Relaxed structures from a DFT study of Hf on Si's site at the perfect screw dislocation in Si (Fd-3m)

They can include metastable forms and reference structures, such as a clean host or a free molecule. Learned potentials proposed many of the starting structures, and made any amorphous part.

The defect in the dipole's cell (HfSi575), relaxed in r2SCAN:
576
Lattice="20.3435 -18.8596 1.9249 19.8426 18.8596 -1.9245 0 0 15.3992" pbc="T T T"
Si 28.897 9.828 -0.974
Si 26.66 9.095 -0.76
Si 13.282 8.968 -0.681
Si 24.426 6.003 -0.594
Si 13.279 6.612 -0.619
Si 15.502 9.775 -0.55
Si 22.196 9.844 -0.551
Si 24.413 13.01 -0.586
Si 17.764 5.877 -0.46
Si 19.982 6.685 -0.459
Si 19.974 9.041 -0.5
Si 15.499 12.133 -0.517
Si 22.19 12.203 -0.493
Si 17.719 12.935 -0.447
Si 17.793 3.523 -0.317
Si 17.696 15.29 -0.316
Si 19.908 16.104 -0.298
Si 15.74 0.366 -0.016
Si 22.392 0.424 0.023
Si 39.052 0.385 0.007
Si 19.844 18.456 -0.049
Si 13.575 -0.451 0.057
Si 5.595 0.44 0.081
Si 28.82 0.578 0.08
Si 26.613 -0.14 0.226
Si 20.185 -2.74 0.287
Si 24.668 -3.469 0.446
Si 13.509 -2.808 0.367
Si 5.484 2.785 0.361
Si 34.523 3.47 0.369
Si 32.304 2.644 0.474
Si 11.323 -3.697 0.644
Si 26.853 -2.564 0.647
Si 7.717 3.508 0.614
Si 11.312 -6.015 0.715
Si 7.71 5.883 0.713
Si 30.045 6.705 0.813
Si 29.141 -9.026 0.938
Si 29.135 -6.658 0.872
Si 30.037 9.055 0.902
Si 9.059 -6.676 1.033
Si 9.924 9.015 0.985
Si 27.8 6.067 1.121
Si 9.925 6.651 1.06
Si 31.347 -5.88 1.2
Si 27.784 3.763 1.158
Si 12.158 9.766 1.199
Si 25.548 9.851 1.22
Si 31.331 -3.497 1.294
Si 25.589 2.937 1.277
Si 25.546 12.216 1.29
Si 6.764 -2.664 1.375
Si 12.204 2.678 1.357
Si 14.409 5.845 1.351
Si 16.632 6.647 1.439
Si 23.325 6.705 1.377
Si 16.624 9.004 1.39
Si 23.321 9.065 1.36
Si 18.845 9.807 1.426
Si 14.374 12.917 1.396
Si 4.545 -3.486 1.494
Si 33.568 -2.794 1.534
Si 14.425 3.487 1.498
Si 21.104 5.904 1.473
Si 18.837 12.163 1.47
Si 21.055 12.968 1.455
Si 10.289 -0.548 1.607
Si 18.915 2.735 1.641
Si 21.126 3.548 1.607
Si 21.027 15.322 1.598
Si 33.43 -0.452 1.808
Si 2.192 0.415 1.904
Si 12.408 0.355 1.891
Si 18.996 0.386 1.921
Si 35.667 0.358 1.906
Si 16.789 -0.429 1.965
Si 23.549 -0.362 2.009
Si 6.677 -0.339 2.028
Si 19.153 -16.123 2.174
Si 21.364 -15.307 2.2
Si 21.307 -3.531 2.248
Si 16.839 -2.781 2.199
Si 21.346 -12.952 2.334
Si 14.626 -3.583 2.297
Si 23.525 -2.713 2.321
Si 35.643 2.702 2.251
Si 4.358 3.573 2.287
Si 14.657 -13.026 2.448
Si 16.881 -12.219 2.367
Si 23.564 -12.149 2.415
Si 16.877 -9.86 2.423
Si 19.1 -9.054 2.388
Si 19.098 -6.696 2.352
Si 14.639 -5.936 2.423
Si 21.319 -5.888 2.375
Si 23.565 -9.791 2.454
Si 25.788 -6.628 2.545
Si 10.157 -2.773 2.513
Si 28.793 0.486 2.528
Si 31.137 3.448 2.507
Si 12.427 -9.075 2.613
Si 25.783 -8.984 2.597
Si 12.425 -6.73 2.627
Si 28.024 -3.493 2.647
Hf 25.895 0.764 2.641
Si 28.021 -5.863 2.744
Si 8.813 2.867 2.661
Si 31.138 5.824 2.665
Si 8.712 0.561 2.935
Si 28.895 9.827 2.885
Si 7.936 -5.866 3.027
Si 28.869 2.796 2.984
Si 32.5 -6.741 3.116
Si 11.058 5.849 3.053
Si 26.679 6.709 3.118
Si 26.663 9.07 3.124
Si 7.947 -3.497 3.151
Si 11.061 3.482 3.19
Si 13.283 6.635 3.235
Si 13.275 8.997 3.171
Si 30.222 -2.759 3.253
Si 24.467 5.894 3.274
Si 19.969 9.033 3.347
Si 15.502 9.782 3.299
Si 22.191 9.838 3.297
Si 15.494 12.139 3.33
Si 24.408 12.999 3.254
Si 34.702 -3.586 3.448
Si 24.461 3.512 3.355
Si 17.756 5.87 3.387
Si 19.976 6.677 3.388
Si 22.186 12.196 3.353
Si 17.713 12.942 3.402
Si 36.916 -2.784 3.547
Si 3.394 -2.718 3.476
Si 15.564 2.698 3.48
Si 22.237 2.734 3.545
Si 17.779 3.513 3.527
Si 17.689 15.298 3.534
Si 19.902 16.108 3.556
Si 3.24 -0.378 3.817
Si 36.856 -0.431 3.774
Si 32.388 0.339 3.847
Si 15.611 0.356 3.84
Si 22.292 0.381 3.83
Si 39.068 0.383 3.828
Si 19.828 18.458 3.82
Si 13.384 -0.458 3.939
Si 20.096 -0.413 3.875
Si 5.406 0.436 3.899
Si 22.491 -16.095 4.099
Si 18.021 -15.348 4.131
Si 17.95 -3.575 4.141
Si 20.16 -2.762 4.13
Si 13.493 -2.803 4.215
Si 30.204 -0.529 4.18
Si 5.471 2.794 4.213
Si 34.497 3.478 4.233
Si 18.002 -12.992 4.272
Si 24.685 -12.934 4.342
Si 20.223 -12.183 4.269
Si 20.219 -9.826 4.315
Si 15.753 -6.732 4.336
Si 22.442 -6.665 4.325
Si 17.972 -5.929 4.268
Si 24.659 -3.501 4.305
Si 13.53 -12.258 4.42
Si 15.753 -9.091 4.363
Si 22.442 -9.023 4.365
Si 24.667 -5.864 4.437
Si 32.269 2.669 4.362
Si 26.909 -12.154 4.518
Si 13.533 -9.899 4.491
Si 26.91 -9.8 4.537
Si 11.26 -3.525 4.46
Si 26.92 -2.812 4.545
Si 27.5 -0.532 4.452
Si 7.657 3.683 4.502
Si 11.268 -5.9 4.552
Si 7.669 6.002 4.581
Si 29.147 -6.699 4.727
Si 30.015 6.627 4.662
Si 30.015 8.997 4.746
Si 29.141 -9.054 4.785
Si 9.93 9.019 4.843
Si 9.051 -6.669 4.894
Si 9.923 6.662 4.908
Si 31.396 -6.021 5.032
Si 27.803 5.836 4.987
Si 31.407 -3.7 5.101
Si 27.805 3.439 5.059
Si 12.16 9.771 5.077
Si 25.531 9.868 5.066
Si 25.531 12.223 5.141
Si 6.773 -2.696 5.196
Si 12.214 2.65 5.236
Si 14.408 5.833 5.199
Si 23.327 6.68 5.209
Si 16.624 9.001 5.238
Si 23.318 9.047 5.194
Si 4.551 -3.503 5.331
Si 25.57 2.717 5.311
Si 21.101 5.898 5.315
Si 16.63 6.642 5.289
Si 18.847 9.806 5.273
Si 18.84 12.164 5.316
Si 14.381 12.914 5.255
Si 21.061 12.972 5.301
Si 33.589 -2.809 5.38
Si 14.433 3.47 5.352
Si 21.12 3.542 5.447
Si 21.037 15.329 5.442
Si 8.692 0.531 5.458
Si 18.906 2.732 5.483
Si 25.611 0.359 5.645
Si 6.572 -0.372 5.732
Si 33.61 -0.449 5.67
Si 18.97 0.381 5.747
Si 35.79 0.357 5.749
Si 16.78 -0.437 5.771
Si 23.386 -0.4 5.804
Si 2.192 0.414 5.8
Si 12.304 0.325 5.885
Si 19.157 -16.128 6.017
Si 21.37 -15.319 6.045
Si 16.825 -2.788 6.04
Si 14.614 -3.598 6.142
Si 21.278 -3.544 6.091
Si 35.659 2.698 6.089
Si 4.355 3.57 6.143
Si 21.348 -12.963 6.182
Si 16.875 -12.219 6.219
Si 19.094 -9.058 6.24
Si 19.087 -6.702 6.204
Si 21.306 -5.899 6.223
Si 23.491 -2.738 6.155
Si 14.652 -13.024 6.311
Si 23.567 -12.164 6.266
Si 16.872 -9.862 6.275
Si 23.56 -9.81 6.304
Si 14.629 -5.953 6.264
Si 12.403 -9.1 6.435
Si 25.788 -9.037 6.445
Si 12.406 -6.74 6.428
Si 25.785 -6.681 6.397
Si 8.822 2.753 6.369
Si 31.109 3.466 6.408
Si 28.045 -3.627 6.523
Si 10.165 -2.882 6.506
Si 31.131 5.837 6.533
Si 28.026 -5.962 6.623
Si 30.377 -0.587 6.711
Si 28.889 9.805 6.724
Si 10.27 -0.577 6.787
Si 7.918 -5.863 6.885
Si 11.041 5.846 6.901
Si 26.657 6.697 6.914
Si 26.657 9.054 6.936
Si 32.505 -6.735 7.014
Si 7.917 -3.498 7.029
Si 30.271 -2.903 6.961
Si 28.899 2.728 7.032
Si 11.03 3.477 7.015
Si 13.283 8.963 7.02
Si 24.443 5.895 7.124
Si 13.279 6.608 7.082
Si 15.502 9.773 7.15
Si 22.198 9.835 7.138
Si 24.411 13.01 7.111
Si 24.438 3.531 7.243
Si 17.764 5.876 7.236
Si 19.985 6.68 7.236
Si 19.973 9.037 7.196
Si 15.501 12.131 7.183
Si 22.189 12.197 7.199
Si 34.707 -3.592 7.302
Si 3.412 -2.719 7.317
Si 15.581 2.705 7.339
Si 17.719 12.934 7.251
Si 36.916 -2.784 7.406
Si 22.223 2.751 7.394
Si 17.792 3.521 7.379
Si 17.698 15.29 7.382
Si 19.908 16.107 7.4
Si 32.401 0.311 7.592
Si 19.844 18.459 7.643
Si 3.369 -0.376 7.674
Si 20.059 -0.41 7.716
Si 26.655 -0.408 7.717
Si 36.862 -0.433 7.659
Si 15.737 0.364 7.684
Si 22.256 0.404 7.681
Si 39.053 0.387 7.693
Si 13.572 -0.453 7.757
Si 5.594 0.44 7.78
Si 22.485 -16.093 7.959
Si 18.029 -15.343 7.973
Si 17.939 -3.57 7.989
Si 20.149 -2.76 7.976
Si 28.768 0.518 7.983
Si 18.007 -12.989 8.118
Si 20.226 -12.184 8.114
Si 17.962 -5.926 8.118
Si 24.638 -3.518 8.134
Si 13.505 -2.813 8.067
Si 5.485 2.784 8.062
Si 34.516 3.469 8.073
Si 24.687 -12.935 8.203
Si 20.219 -9.828 8.163
Si 15.748 -9.086 8.214
Si 22.44 -9.027 8.212
Si 15.743 -6.729 8.188
Si 22.433 -6.671 8.171
Si 32.297 2.643 8.19
Si 13.519 -12.237 8.275
Si 13.52 -9.872 8.34
Si 24.656 -5.875 8.273
Si 11.32 -3.705 8.344
Si 26.864 -2.727 8.284
Si 7.717 3.506 8.316
Si 26.903 -12.138 8.419
Si 26.908 -9.79 8.421
Si 11.306 -6.025 8.414
Si 7.71 5.88 8.418
Si 30.014 6.667 8.521
Si 29.159 -6.715 8.603
Si 30.021 9.027 8.603
Si 29.15 -9.067 8.656
Si 9.054 -6.693 8.731
Si 9.926 9.008 8.708
Si 27.762 5.997 8.834
Si 9.926 6.645 8.773
Si 31.372 -5.923 8.901
Si 27.745 3.676 8.894
Si 12.163 9.754 8.906
Si 25.547 9.846 8.908
Si 31.369 -3.552 8.988
Si 23.321 9.057 9.044
Si 25.546 12.211 8.981
Si 6.763 -2.664 9.074
Si 12.206 2.677 9.059
Si 14.41 5.845 9.053
Si 16.633 6.646 9.138
Si 23.326 6.696 9.062
Si 16.625 9.003 9.09
Si 18.846 9.806 9.123
Si 14.382 12.909 9.101
Si 21.054 12.971 9.147
Si 4.543 -3.486 9.192
Si 33.593 -2.808 9.235
Si 25.565 2.775 9.18
Si 14.427 3.486 9.2
Si 21.103 5.902 9.169
Si 18.836 12.163 9.169
Si 10.292 -0.549 9.31
Si 18.912 2.734 9.34
Si 21.122 3.547 9.308
Si 21.025 15.324 9.295
Si 33.512 -0.46 9.509
Si 2.193 0.418 9.6
Si 12.412 0.354 9.595
Si 18.98 0.386 9.632
Si 25.497 0.424 9.566
Si 35.723 0.359 9.603
Si 16.778 -0.432 9.673
Si 23.332 -0.387 9.651
Si 6.676 -0.34 9.727
Si 19.152 -16.122 9.869
Si 21.364 -15.306 9.897
Si 21.278 -3.542 9.935
Si 16.833 -2.785 9.902
Si 35.657 2.704 9.947
Si 21.345 -12.951 10.033
Si 14.621 -3.589 9.998
Si 23.488 -2.728 9.992
Si 4.359 3.576 9.987
Si 16.879 -12.221 10.067
Si 23.564 -12.149 10.115
Si 16.873 -9.863 10.122
Si 19.095 -9.058 10.087
Si 19.087 -6.702 10.05
Si 14.632 -5.944 10.123
Si 21.306 -5.896 10.07
Si 14.656 -13.028 10.151
Si 23.564 -9.791 10.154
Si 25.79 -6.63 10.245
Si 10.158 -2.775 10.212
Si 31.155 3.488 10.226
Si 12.413 -9.091 10.313
Si 25.784 -8.986 10.298
Si 12.417 -6.743 10.326
Si 28.039 -3.494 10.335
Si 28.026 -5.864 10.441
Si 8.814 2.865 10.363
Si 31.154 5.853 10.372
Si 28.792 0.562 10.501
Si 8.711 0.559 10.635
Si 28.895 9.834 10.581
Si 7.936 -5.869 10.723
Si 28.907 2.873 10.736
Si 32.512 -6.757 10.827
Si 7.948 -3.499 10.848
Si 11.061 5.844 10.76
Si 26.659 6.731 10.812
Si 26.662 9.084 10.815
Si 30.261 -2.79 10.917
Si 11.063 3.479 10.894
Si 13.285 6.634 10.94
Si 13.278 8.997 10.881
Si 24.409 13 10.947
Si 24.439 5.938 10.988
Si 19.97 9.035 11.045
Si 15.505 9.78 11.003
Si 22.188 9.848 10.98
Si 15.496 12.137 11.037
Si 22.185 12.202 11.043
Si 24.447 3.582 11.093
Si 17.757 5.87 11.086
Si 19.976 6.678 11.085
Si 17.716 12.941 11.106
Si 34.713 -3.595 11.154
Si 3.392 -2.716 11.174
Si 15.566 2.698 11.182
Si 17.781 3.513 11.228
Si 17.69 15.297 11.24
Si 36.924 -2.786 11.25
Si 22.242 2.768 11.252
Si 19.903 16.107 11.258
Si 3.237 -0.376 11.516
Si 36.887 -0.432 11.479
Si 26.77 -0.317 11.472
Si 32.523 0.363 11.531
Si 39.088 0.385 11.53
Si 19.83 18.457 11.528
Si 13.391 -0.457 11.645
Si 20.11 -0.399 11.583
Si 5.404 0.437 11.598
Si 15.62 0.358 11.553
Si 22.299 0.423 11.564
Si 22.491 -16.092 11.797
Si 18.03 -15.343 11.829
Si 17.958 -3.566 11.843
Si 20.17 -2.751 11.832
Si 30.411 -0.559 11.764
Si 13.497 -2.802 11.918
Si 5.471 2.796 11.912
Si 34.526 3.493 11.932
Si 18.008 -12.986 11.97
Si 24.686 -12.929 12.043
Si 20.228 -12.177 11.968
Si 20.222 -9.82 12.014
Si 15.758 -6.723 12.036
Si 22.441 -6.654 12.02
Si 17.977 -5.921 11.969
Si 24.643 -3.478 11.98
Si 13.541 -12.238 12.12
Si 15.759 -9.08 12.063
Si 22.444 -9.014 12.064
Si 24.663 -5.842 12.123
Si 26.858 -2.643 12.112
Si 32.306 2.688 12.057
Si 26.91 -12.148 12.219
Si 13.541 -9.885 12.192
Si 26.91 -9.791 12.241
Si 11.264 -3.523 12.16
Si 7.657 3.685 12.201
Si 11.269 -5.897 12.251
Si 7.669 6.004 12.28
Si 29.135 -6.659 12.442
Si 30.026 6.668 12.359
Si 30.025 9.028 12.446
Si 29.133 -9.027 12.495
Si 9.926 9.03 12.542
Si 9.053 -6.663 12.59
Si 9.921 6.67 12.608
Si 31.398 -6.02 12.732
Si 27.804 5.918 12.686
Si 31.404 -3.702 12.804
Si 27.806 3.555 12.758
Si 12.155 9.783 12.781
Si 25.532 9.884 12.76
Si 25.532 12.235 12.838
Si 6.773 -2.695 12.893
Si 12.216 2.647 12.936
Si 14.41 5.832 12.901
Si 23.302 6.747 12.899
Si 16.627 9.001 12.94
Si 23.307 9.094 12.89
Si 4.551 -3.502 13.027
Si 25.579 2.808 13.013
Si 21.097 5.912 13.02
Si 16.633 6.642 12.99
Si 18.85 9.806 12.973
Si 18.842 12.164 13.017
Si 14.376 12.918 12.958
Si 21.064 12.969 13.001
Si 33.591 -2.81 13.08
Si 14.435 3.47 13.053
Si 21.039 15.327 13.143
Si 8.69 0.531 13.156
Si 18.909 2.737 13.186
Si 21.116 3.554 13.154
Si 6.57 -0.372 13.431
Si 33.668 -0.45 13.376
Si 25.694 0.486 13.443
Si 16.809 -0.429 13.483
Si 23.483 -0.354 13.5
Si 2.194 0.415 13.504
Si 19.01 0.389 13.471
Si 35.833 0.362 13.457
Si 12.304 0.324 13.586
Si 19.165 -16.123 13.717
Si 21.376 -15.312 13.745
Si 16.84 -2.779 13.746
Si 14.626 -3.588 13.844
Si 21.305 -3.519 13.792
Si 35.677 2.703 13.79
Si 4.356 3.574 13.843
Si 21.354 -12.955 13.882
Si 16.888 -12.206 13.919
Si 19.104 -9.044 13.94
Si 19.101 -6.687 13.904
Si 21.321 -5.877 13.922
Si 23.521 -2.698 13.855
Si 14.667 -13.009 14.009
Si 23.573 -12.15 13.966
Si 16.883 -9.849 13.974
Si 23.567 -9.792 14.004
Si 14.639 -5.942 13.965
Si 12.414 -9.08 14.134
Si 25.793 -9.005 14.142
Si 12.415 -6.724 14.128
Si 25.788 -6.639 14.089
Si 8.821 2.754 14.067
Si 31.143 3.506 14.093
Si 27.975 -3.426 14.191
Si 10.167 -2.88 14.205
Si 30.385 -0.578 14.239
Si 31.151 5.872 14.223
Si 27.996 -5.816 14.296
Si 10.268 -0.576 14.485
Si 7.92 -5.857 14.582
Si 30.246 -2.865 14.635
Si 11.042 5.845 14.595
Si 26.66 6.753 14.615
Si 32.495 -6.719 14.723
Si 7.918 -3.493 14.727
Si 28.925 2.815 14.683
Si 11.029 3.477 14.712
Si 24.395 3.674 14.855
Si 34.698 -3.587 15.008
Si 3.414 -2.721 15.017
Si 15.583 2.706 15.04
Si 36.91 -2.781 15.111
Si 22.239 2.768 15.094
Si 32.384 0.321 15.234
Si 3.37 -0.377 15.376
Si 20.156 -0.385 15.436
Si 36.858 -0.431 15.381
Si 22.486 -16.091 15.66
Si 18.042 -15.336 15.675
Si 17.967 -3.552 15.692
Si 18.015 -12.982 15.818
Si 20.233 -12.174 15.814
Si 17.979 -5.91 15.819
Si 24.689 -12.929 15.902
Si 20.228 -9.817 15.863
Si 15.76 -9.072 15.914
Si 22.449 -9.009 15.912
Si 15.757 -6.714 15.887
Si 22.449 -6.648 15.872
Si 13.537 -12.216 15.971
Si 13.533 -9.852 16.039
Si 24.672 -5.837 15.974
Si 26.904 -12.128 16.116
Si 26.907 -9.776 16.115
